{"formula": "amorphous In₂O₃ network", "case": "reaction In-O + HBr → In-Br + H-O of one molecule with one In-O bond, at one representative 2.19 Å In–O bond, attacked In coordinated by 6 O, leaving O by 4 In at 97°, 98° and 99° to that bond", "xc": "r²SCAN+rVV10", "remark": "this method missed its lab check on reaction energies; a learned potential made the glass; other bonds change too; the search is unsure in glasses with a metal; the molecule falls apart with no barrier", "reaction energy (from the free gas and the empty glass, negative if favourable) [eV]": 1.05}
{"formula": "reaction Al(CH3CH(CH2)CH3)(acac)* → Al(acac)* + CH3CH(CH2)CH3* on Al-terminated NiAl(100)", "case": "acac: acetylacetonate", "xc": "optB88-vdW//rev-vdW-DF2", "remark": "this method puts whole depositions too far uphill", "reaction energy (each species adsorbed separately) [eV]": 0.52}